[optB86b-vdW] CrTi4NbN6 in P-3m1: density of electronic states g(E) within roughly 0.4 eV on either side of the Fermi level = 0.442 states/eV per atom, spin polarization near E_F = 2.60 %, highest spin moment of any atom = 2.134 μB
[PBEsol] Si8C7Ge in No. 6, (100) in-plane biaxial strain of +1%: density of electronic states g(E) within roughly 0.4 eV on either side of the Fermi level = 0.079 states/eV per atom, strain energy = 2.382 meV atom⁻¹, half-trace of the in-plane stress tensor (compression negative) = 3.790 GPa
[MACE-MPA-0 (machine-learned potential)] ordered Ta0.25Nb0.75P in No. 166: volume = 15.1 Å³/atom
[PET-OMat-S (machine-learned potential)] TaZr2C3 in I4/mmm: formation enthalpy = -0.84 eV atom⁻¹
[PBEsol] TiMoAl in P3m1: volume = 15.7 Å³/atom
[PBEsol] CsCl-type AlPd, +1.6% uniaxial deformation along [110]: calculated density = 7.823 g cm⁻³, average nearest-neighbor distance = 2.626 Å, distance from palladium to the closest atom in its first coordination shell = 2.626 Å, distance from Pd to its farthest first-shell neighbor = 2.654 Å, ⟨ε_⊥⟩ = -0.527 %; vs experiment: unstrained AlPd (cubic, Pm-3m): density = 7.812 g/cm³ (phase stable above 1128 K, X-ray)
[PBEsol] La2CrVO6 in No. 148 (remark: not the ground state): formation enthalpy = -2.91 eV atom⁻¹
[PBE] TaNb2N3 in No. 8 (remark: doubtful: it includes the strain energy of another functional's geometry): formation enthalpy = -1.16 eV atom⁻¹